Calculated properties

[optB88-vdW] CuBSe2 (C2/m) (remark: doubtful: it includes the strain energy of another functional's geometry): formation energy per atom = -0.08 eV/atom
[r²SCAN] Mg2ZnO3 (C2/m): formation energy per atom = -2.49 eV/atom
[MS2] B4 Co2 La1 Ru2 Y1 (C222, orthorhombic) (remark: doubtful: it includes the strain energy of another functional's geometry): formation energy per atom = -0.39 eV/atom
[SevenNet-0 (machine-learned potential)] SrGa2O4 (P21/m): formation energy per atom = -2.19 eV/atom
[r²SCAN] Hg1 N2 Sn1 (I4̄2d, tetragonal): formation energy per atom = 0.48 eV/atom
[PBEsol] Au2 In1 Sn1 (I4̄m2, tetragonal): formation energy per atom = -0.04 eV/atom
[LDA] As1 Hg2 I2 (P1̄, triclinic): formation energy per atom = -0.38 eV/atom
[N12] ordered InP₀.₅As₀.₅ (R3m, rhombohedral): formation energy per atom = -0.17 eV/atom